With TASK on r²SCAN geometries, we obtain for GaAs (F-43m) with Mn on 3.12% of the Ga sites (6.9×10²⁰ cm⁻³) (periodic array of neutral dopants, at the undoped r2SCAN lattice, site symmetry -43m, no spin-orbit coupling) (remark: not checked against measurements) a magnetic moment per dopant atom of 4.05 Bohr magnetons, a local magnetic moment of Mn of 4.27 Bohr magnetons and a contribution of Mn's neighbours to the magnetic moment of -0.26 Bohr magnetons. With DFT (r2SCAN), we obtain for Si₃Ge (P-4m2) with a substitutional Mg concentration of 7.5×10²⁰/cm³ (6.25% of Ge lattice sites) (ordered alloy, periodic array of neutral dopants, at the undoped r2SCAN lattice, site symmetry -42m) (remark: not checked against measurements; the moment in the relaxation may come from a coarse k-mesh) a magnetic moment per dopant atom of 0.67 Bohr magnetons. Calculations on AlN (space group P6_3mc) doped with 6.7×10²⁰ cm⁻³ of Te replacing 1.39% of the N atoms (periodic array of neutral dopants, at the undoped r2SCAN lattice, site symmetry m, no spin-orbit coupling) with DFT (r2SCAN) (remark: not checked against measurements) yield a magnetic moment per dopant atom of 1 Bohr magnetons, a local magnetic moment of Te of 0.00 Bohr magnetons and a contribution of Te's neighbours to the magnetic moment of 0.14 Bohr magnetons.